Formula	Symmetry	Functional	Remark	Result
Pd3Se2S4	C2/c	r2SCAN	-	calculated band gap 1.16 eV
NiCr2S2Cl4	#2	r²SCAN+rVV10	the magnetic order is undecided	magnetization M 0.44 μB/atom
perovskite LiNiH3	-	r2SCAN	-	density 3.43 g/cm^3; cohesive energy Ec 2.93 eV/atom; density of states at the Fermi level 0.139 per eV per atom
cubic cesium silver antimony chloride	-	HSE06	-	calculated Eg (direct) 3.28 eV
LaAlF6	R-3m	r2SCAN	-	ΔHf -4.15 eV/atom
Ag2MnI4	#121	r²SCAN+U+rVV10	-	magnetization M 0.00 μB/atom
Li2MnOSe	#127	r2SCAN	-	current spin polarization along the optimal direction 0.0 %; maximum altermagnetic spin splitting 0.00 eV; average AM spin splitting 0.000 eV; energy by which the lowest altermagnetic ordering is favored over its best non-AM competitor -98.2 meV per magnetic atom
CrVCl4	#10	r²SCAN+U	-	density 3.09 g/cm^3; E_compound − E_competing phases 47 meV/atom